Ta segregated to the Σ3 (111)[11̄0] symmetric tilt GB in body-centred cubic Mo, taking the place of molybdenum atoms, 5.82 solute atoms per square nanometre by r2SCAN + Landauer transport (remark: this method missed its lab check on pure metals' clean boundaries; the solute hardly binds there; the solute's site lies off the boundary plane; the functionals differ widely on the added resistance; may not be converged) -> solute-induced increase in specific grain boundary resistance 0.057 fΩ m², area-specific resistance 0.844 fΩ m², average reflection probability R 50.6 %, Landauer–Büttiker conductance per unit area 0.5991 ×10¹⁵ S/m²
interstitial-site N at the 70° asymmetric boundary joining (10 6̄ 4̄ 1) and (8 6̄ 2̄ 9̄) grain surfaces in Ru (hcp), number 67 of 130 candidate sites, most stable first, ranked by a machine-learned force field, solute areal density 0.99 nm⁻² by LAK + Landauer transport (remark: the same calculation in r2SCAN missed its lab check on pure metals' clean boundaries) -> solute-induced increase in specific grain boundary resistance 0.061 fΩ m², area-specific resistance 0.826 fΩ m², mean electron reflection probability for incidence from the (10 6̄ 4̄ 1) grain 53.8 %, mean electron reflection probability for incidence from the (8 6̄ 2̄ 9̄) grain 59.4 %, Landauer–Büttiker conductance per unit area 0.6853 ×10¹⁵ S/m²